At the r2SCAN meta-GGA level, a (100)-oriented SnNbY surface [P4/nmm] (4.2 Å thick layer) shows a surface energy of 1.55 J/m2.